DFT results

With DFT-r2SCAN, we obtain for Pt3CoGe4 (Pm) a Co-site bond length averaged over the 10 nearest neighbours of 2.637 Å.